When the reaction MoCl5 → MoCl4* + Cl* at a full inhibitor layer of butanethiol (bound by BuSH → C4H9S* + ½ H2; 6.1 per nm²) on clean W(110) surface (surface cell area 1.48 nm², p = 10 Pa) is calculated with transition-state theory on optB88-vdW//r²SCAN+rVV10 (remark: not checked against measurements; each molecule is taken to wait as the bound ion; from a constrained structure, not a true saddle; the adsorbed precursor is ionized, so this holds only at about one per cell; the final products' energy is unknown; the inhibitors move aside, over an unknown barrier; the top may be a constrained point on the way into the layer; with estimated vibrations), the log10 of the site-normalized net reaction rate in s⁻¹ at 250 °C, with competing channels neglected is -24.7, the log10 of the site-normalized net reaction rate in s⁻¹ at 400 °C, with competing channels neglected is -18.9 and the log10 of the site-normalized net reaction rate in s⁻¹ at 550 °C, with competing channels neglected is -15.6.
When the reaction Ru(PhEt)(Et-chd·H)* + H2 → RuH(PhEt)* + Et-chd·H2 on β-Si3N4(0001) with 6.0 OH and 6.0 NH per nm², carrying the product of O-H* + Ru(PhEt)(Et-chd) → O-Ru(PhEt)(Et-chd·H)* (1.50 nm² cell, gas at 10 Pa) is calculated with transition-state theory on rev-vdW-DF2//r²SCAN+rVV10 (remark: not checked against measurements; a lower path may exist; the slab has a lower form), the log10 of the site-normalized net reaction rate in s⁻¹ at 150 °C, with competing channels neglected is -7.7, the log10 of the site-normalized net reaction rate in s⁻¹ at 250 °C, with competing channels neglected is -5.6, the log10 of the site-normalized net reaction rate in s⁻¹ at 350 °C, with competing channels neglected is -4.2 and the log10 of the site-normalized net reaction rate in s⁻¹ at 450 °C, with competing channels neglected is -3.2.
We ran transition-state theory on r²SCAN+rVV10 on the reaction C4H9S* + H2 → BuSH + H* at a full inhibitor layer of butanethiol (bound by BuSH → C4H9S* + H*; 5.1 per nm²) on bare (001) face of TiSi$_{2}$ in the C54 structure (Strukturbericht notation) (surface cell area 1.57 nm², p = 10 Pa) (remark: this method missed its lab check on layers' densities and losses; a higher saddle may lie on the way; the loss may only thin the layer; the slab has a lower form) and found that its log10 of the site-normalized net reaction rate in s⁻¹ at 150 °C, with competing channels neglected is -13.2, its log10 of the site-normalized net reaction rate in s⁻¹ at 250 °C, with competing channels neglected is -9.1, its log10 of the site-normalized net reaction rate in s⁻¹ at 350 °C, with competing channels neglected is -6.3 and its log10 of the site-normalized net reaction rate in s⁻¹ at 450 °C, with competing channels neglected is -4.4.
We ran transition-state theory on rev-vdW-DF2//r²SCAN+rVV10 on the reaction [C5H4N]* + Ru(tmm)(CO)3 → [C5H4N]Ru(tmm)(CO)2* + CO (Ru(tmm)(CO)3 = tricarbonyl(trimethylenemethane)ruthenium) at a full inhibitor layer of pyridine (bound by pyridine → C5H4N* + ½ H2; 4.2 per nm²) on bare Pt(111) (1.67 nm² cell, gas at 10 Pa) (remark: not checked against measurements; a structure isn't fully relaxed; from a constrained structure, not a true saddle; other bonds change too; the final products' energy is unknown; the top may be a constrained point on the way into the layer; with estimated vibrations) and found that its log10 of the site-normalized net reaction rate in s⁻¹ at 150 °C, with competing channels neglected is -32.4, its log10 of the site-normalized net reaction rate in s⁻¹ at 250 °C, with competing channels neglected is -26.6 and its log10 of the site-normalized net reaction rate in s⁻¹ at 350 °C, with competing channels neglected is -22.6.
When the reaction Si-H* + MoO2Cl2 → Si-(MoO2Cl2·H)* on Si(100)-(2×1):H with one H per dimer atom (surface cell area 1.18 nm², p = 10 Pa) is calculated with transition-state theory on rev-vdW-DF2//r²SCAN+rVV10 (remark: this method missed its lab check on sticking probabilities; a lower, reacted state exists; the product can fall back, so it assumes a further step that takes 1 s; with estimated vibrations), the log10 of the site-normalized net reaction rate in s⁻¹ at 150 °C, with competing channels neglected is -7.9, the log10 of the site-normalized net reaction rate in s⁻¹ at 250 °C, with competing channels neglected is -9.0, the log10 of the site-normalized net reaction rate in s⁻¹ at 350 °C, with competing channels neglected is -9.7 and the log10 of the site-normalized net reaction rate in s⁻¹ at 450 °C, with competing channels neglected is -10.2.
We ran transition-state theory on HSE06-D3(BJ)//r²SCAN+rVV10 on the reaction Hf(NMe2)4 → HfC8H24N4(H)* (in which the surface's O-H bond parts, with what it took from the surface in brackets; Hf(NMe2)4 = tetrakis(dimethylamido)hafnium) at a full inhibitor layer of butyltrihydroxysilane (bound by Si(nBu)(OH)3 + OH* → SiC4H11O3* + H2O; 4.2 per nm²) on amorphous HfO$_{2}$ with 6.7 OH/nm² (surface cell area 1.19 nm², p = 10 Pa) (remark: not checked against measurements; from a constrained structure, not a true saddle; one patch of a glass that a learned potential made; the product can fall back, so it assumes a further step that takes 1 s; the reference layer relaxed to a lower form; the top may be a constrained point on the way into the layer; with estimated vibrations) and found that its log10 of the site-normalized net reaction rate in s⁻¹ at 150 °C, with competing channels neglected is -12.3, its log10 of the site-normalized net reaction rate in s⁻¹ at 250 °C, with competing channels neglected is -13.7 and its log10 of the site-normalized net reaction rate in s⁻¹ at 350 °C, with competing channels neglected is -14.8.
When the reaction O-H* + Ru(EtCp)(NC4H4) → O-Ru(NC4H4)* + EtCpH (Ru(EtCp)(NC4H4) = (ethylcyclopentadienyl)(pyrrolyl)ruthenium) on amorphous Al$_{2}$O$_{3}$ with 7.2 OH/nm² (surface cell area 1.11 nm², p = 10 Pa) is calculated with transition-state theory on optB88-vdW//r²SCAN+rVV10 (remark: r2SCAN+rVV10 missed its lab check on sticking probabilities; a lower path may exist; an upper limit; one patch of a glass that a learned potential made; the slab has a lower form), the log10 of the site-normalized net reaction rate in s⁻¹ at 150 °C, with competing channels neglected is -20.9, the log10 of the site-normalized net reaction rate in s⁻¹ at 250 °C, with competing channels neglected is -13.4, the log10 of the site-normalized net reaction rate in s⁻¹ at 350 °C, with competing channels neglected is -8.5 and the log10 of the site-normalized net reaction rate in s⁻¹ at 450 °C, with competing channels neglected is -6.2.
When the reaction [C5H7O2]* + Ru(chd)(CO)3 → [C5H7O2]Ru(chd)(CO)2* + CO (Ru(chd)(CO)3 = tricarbonyl(1,3-cyclohexadiene)ruthenium) at a full inhibitor layer of acetylacetone (enol) (bound by Hacac → C5H7O2* + ½ H2; 2.7 per nm²) on clean Cu(111) surface (surface cell area 1.48 nm², p = 10 Pa) is calculated with transition-state theory on optB88-vdW//r²SCAN+rVV10 (remark: not checked against measurements; a structure isn't fully relaxed; from a constrained structure, not a true saddle; the final products' energy is unknown; with estimated vibrations), the log10 of the site-normalized net reaction rate in s⁻¹ at 150 °C, with competing channels neglected is -19.3, the log10 of the site-normalized net reaction rate in s⁻¹ at 250 °C, with competing channels neglected is -15.7 and the log10 of the site-normalized net reaction rate in s⁻¹ at 350 °C, with competing channels neglected is -13.1.
We ran transition-state theory on r²SCAN+rVV10 on the reaction NiCp2 → Ni(C5H5)* + C5H5* (NiCp2 = bis(cyclopentadienyl)nickel) at a full inhibitor layer of butanethiol (bound by BuSH → C4H9S* + ½ H2; 5.6 per nm²), less one molecule per cell, on pristine TiN(100) (surface cell area 1.78 nm², p = 10 Pa) (remark: not checked against measurements; from a constrained structure, not a true saddle; the final products' energy is unknown; the inhibitors move aside, over an unknown barrier; the reference layer relaxed to a lower form; with estimated vibrations) and found that its log10 of the site-normalized net reaction rate in s⁻¹ at 150 °C, with competing channels neglected is -46.7, its log10 of the site-normalized net reaction rate in s⁻¹ at 250 °C, with competing channels neglected is -37.8 and its log10 of the site-normalized net reaction rate in s⁻¹ at 350 °C, with competing channels neglected is -31.6.
When the reaction O-H* + Ru(tmm)(CO)3 → O-Ru(CO)3(tmm·H)* (Ru(tmm)(CO)3 = tricarbonyl(trimethylenemethane)ruthenium) at a full inhibitor layer of acetylacetone (enol) (bound by Hacac + OH* → C5H7O2* + H2O; 2.5 per nm²), less one molecule per cell, on amorphous RuO$_{2}$ film on Ru(0001) bearing 3.8 OH/nm² (model of the native oxide on Ru) (surface cell area 1.57 nm², p = 10 Pa) is calculated with transition-state theory on optB88-vdW//r²SCAN+rVV10 (remark: not checked against measurements; from a constrained structure, not a true saddle; its electronic state is in doubt; one patch of a glass that a learned potential made; the product can fall back, so it assumes a further step that takes 1 s; the true top may be higher; with estimated vibrations), the log10 of the site-normalized net reaction rate in s⁻¹ at 150 °C, with competing channels neglected is -5.4, the log10 of the site-normalized net reaction rate in s⁻¹ at 250 °C, with competing channels neglected is -7.1 and the log10 of the site-normalized net reaction rate in s⁻¹ at 350 °C, with competing channels neglected is -8.2.
When the reaction Ru(tmm)(CO)3 → Ru(tmm)(CO)2* + CO* (Ru(tmm)(CO)3 = tricarbonyl(trimethylenemethane)ruthenium) at a full inhibitor layer of octylphosphonic acid (bound by OctPO3H2 → PC8H18O3* + ½ H2; 5.7 per nm²), less one molecule per cell, on clean Ru(0001) surface (surface cell area 1.57 nm², p = 10 Pa) is calculated with transition-state theory on optB88-vdW//r²SCAN+rVV10 (remark: not checked against measurements; from a constrained structure, not a true saddle; the final products' energy is unknown; the inhibitors move aside, over an unknown barrier; the reference layer relaxed to a lower form; with estimated vibrations), the log10 of the site-normalized net reaction rate in s⁻¹ at 150 °C, with competing channels neglected is -55.1, the log10 of the site-normalized net reaction rate in s⁻¹ at 250 °C, with competing channels neglected is -44.8 and the log10 of the site-normalized net reaction rate in s⁻¹ at 350 °C, with competing channels neglected is -37.8.
We ran transition-state theory on HSE06-D3(BJ)//r²SCAN+rVV10 on the reaction Si-H* + Mo(PhEt)2 → Si-Mo(PhEt)(PhEt·H)* (Mo(PhEt)2 = bis(ethylbenzene)molybdenum) on Si-H-terminated α-cristobalite SiO$_{2}$(101) (4.9 groups/nm²) (surface cell area 1.63 nm², p = 10 Pa) (remark: r2SCAN+rVV10 missed its lab check on sticking probabilities; a lower path may exist; the path runs on past a lower product; the product can fall back, so it assumes a further step that takes 1 s; the saddle may be that of another motion; with estimated vibrations) and found that its log10 of the site-normalized net reaction rate in s⁻¹ at 150 °C, with competing channels neglected is -21.2, its log10 of the site-normalized net reaction rate in s⁻¹ at 250 °C, with competing channels neglected is -19.7, its log10 of the site-normalized net reaction rate in s⁻¹ at 350 °C, with competing channels neglected is -18.7 and its log10 of the site-normalized net reaction rate in s⁻¹ at 450 °C, with competing channels neglected is -17.9.
When the reaction Mo(CO)6 → Mo(CO)5* + CO* at a full inhibitor layer of 2,2,6,6-tetramethyl-3,5-heptanedione (enol) (bound by Hthd → C11H19O2* + ½ H2; 1.3 per nm²) on clean Mo(110) surface (surface cell area 1.54 nm², p = 10 Pa) is calculated with transition-state theory on optB88-vdW//r²SCAN+rVV10 (remark: not checked against measurements; from a constrained structure, not a true saddle; the rate leaves out the wait in a deeper state, so may be far too fast; the top may be a constrained point on the way into the layer; with estimated vibrations), the log10 of the site-normalized net reaction rate in s⁻¹ at 150 °C, with competing channels neglected is 3.0, the log10 of the site-normalized net reaction rate in s⁻¹ at 250 °C, with competing channels neglected is 1.8 and the log10 of the site-normalized net reaction rate in s⁻¹ at 350 °C, with competing channels neglected is 1.0.
When the reaction MoCl5 → MoCl4* + Cl* at a full inhibitor layer of butylphosphonic acid (bound by BuPO3H2 → PC4H10O3* + H*; 2.8 per nm²), less one molecule per cell, on native oxide of Co metal (wurtzite CoO(0001) model, 5.7 bridging OH groups per nm²) (surface cell area 1.40 nm², p = 10 Pa) is calculated with transition-state theory on HSE06-D3(BJ)//r²SCAN+rVV10 (remark: not checked against measurements; a surface atom is drawn up, over an unknown barrier; from a constrained structure, not a true saddle; in the adsorbed product the ligand only bridges to the surface; its electronic state is in doubt; the product can fall back, so it assumes a further step that takes 1 s; with estimated vibrations), the log10 of the site-normalized net reaction rate in s⁻¹ at 250 °C, with competing channels neglected is 4.1, the log10 of the site-normalized net reaction rate in s⁻¹ at 400 °C, with competing channels neglected is 4.1 and the log10 of the site-normalized net reaction rate in s⁻¹ at 550 °C, with competing channels neglected is 3.8.
When the reaction Ru(cymene)(chd·H)* + H2 → Ru(chd·H)(H2)* + cymene (with the co-reactant's H-H bond parted) on amorphous Ta$_{2}$O$_{5}$ with 4.7 OH·nm⁻² following the surface reaction O-H* + Ru(cymene)(chd) → O-Ru(cymene)(chd·H)* (surface cell area 1.27 nm², p = 10 Pa) is calculated with transition-state theory on r²SCAN+rVV10 (remark: not checked against measurements; a lower path may exist; an approximate top, which may be no true saddle; an unconfirmed saddle; one patch of a glass that a learned potential made; the slab has a lower form; with estimated vibrations), the log10 of the site-normalized net reaction rate in s⁻¹ at 150 °C, with competing channels neglected is -9.2, the log10 of the site-normalized net reaction rate in s⁻¹ at 250 °C, with competing channels neglected is -6.8, the log10 of the site-normalized net reaction rate in s⁻¹ at 350 °C, with competing channels neglected is -5.2 and the log10 of the site-normalized net reaction rate in s⁻¹ at 450 °C, with competing channels neglected is -4.0.
We ran transition-state theory on r²SCAN+rVV10 on the reaction Si-H* + RuO4 → Si-(RuO4·H)* on 4H-SiC(0001) slab with every top-layer silicon atom terminated by one hydrogen atom (surface cell area 0.98 nm², p = 10 Pa) (remark: this method missed its lab check on sticking probabilities; on the hexagonally stacked one of this polytype's two terraces; with estimated vibrations) and found that its log10 of the site-normalized net reaction rate in s⁻¹ at 150 °C, with competing channels neglected is -1.7, its log10 of the site-normalized net reaction rate in s⁻¹ at 250 °C, with competing channels neglected is -1.1, its log10 of the site-normalized net reaction rate in s⁻¹ at 350 °C, with competing channels neglected is -0.7 and its log10 of the site-normalized net reaction rate in s⁻¹ at 450 °C, with competing channels neglected is -0.4.